First-principles data

crystal; symmetry; method; result
Ca₂Au₄Zn₃Ga; P4̄m2; r2SCAN; "shortest Au–Zn bond length 2.49 angstrom; shortest Au–Ga bond length 2.59 angstrom; shortest Ca–Zn bond length 3.35 angstrom"
C₃₆H₃₀O₆; P1̄; r2SCAN+rVV10; "shortest C–H bond length 1.08 angstrom; closest C–C contact distance 1.36 angstrom; shortest C–O bond length 1.36 angstrom"
Pt₄Au₂Si₇; C2/m; r2SCAN; "shortest Pt–Si bond length 2.41 angstrom; shortest Au–Si bond length 2.47 angstrom"
Cu₃Ni₄ZrO₁₂; Im3̄; r2SCAN+U; "shortest Cu–O bond length 1.86 angstrom; shortest Ni–O bond length 1.92 angstrom; shortest Zr–O bond length 2.45 angstrom"
Ba₈PdO₂; C2/m; r2SCAN+rVV10; "shortest Ba–O bond length 2.43 angstrom; shortest Ba–Pd bond length 3.12 angstrom"
Li₄ZnFeO₆; C2; r2SCAN+U; "shortest Fe–O bond length 1.82 angstrom; shortest Zn–O bond length 1.97 angstrom; shortest Li–O bond length 2.01 angstrom"
Mg₅Ag₄Ga; P4/mmm; r2SCAN; "shortest Mg–Ag bond length 2.86 angstrom; shortest Mg–Ga bond length 2.88 angstrom"
BeSb₂; C2/c; r2SCAN+rVV10; shortest Be–Sb bond length 2.41 angstrom
YCo2Cu; R3m; r2SCAN; "closest Co–Co contact distance 2.30 angstrom; shortest Co–Cu bond length 2.42 angstrom; shortest Y–Co bond length 2.83 angstrom"
Ba2Pt5Ge4; Cmce; r2SCAN; "shortest Pt–Ge bond length 2.47 angstrom; shortest Ba–Pt bond length 3.35 angstrom"
Na₂(UO₂)₃(P₂O₇)₂; P1̄; r2SCAN; "shortest P–O bond length 1.50 angstrom; shortest U–O bond length 1.76 angstrom; shortest Na–O bond length 2.24 angstrom"
Nb₄W₅; I4/mmm; r2SCAN; "shortest Nb–W bond length 2.76 angstrom; closest W–W contact distance 2.78 angstrom"
LiBaGdS₃; C2/m; r2SCAN; "shortest Li–S bond length 2.60 angstrom; shortest Gd–S bond length 2.76 angstrom; shortest Ba–S bond length 3.07 angstrom"
Cu₂Pt₃O₈; P1̄; r2SCAN; "shortest Cu–O bond length 1.87 angstrom; shortest Pt–O bond length 1.99 angstrom"
Na2PbP2O7; P-1; r2SCAN; "shortest P–O bond length 1.51 angstrom; shortest Pb–O bond length 2.31 angstrom; shortest Na–O bond length 2.34 angstrom"
VSb; Pnma; r2SCAN; shortest V–Sb bond length 2.68 angstrom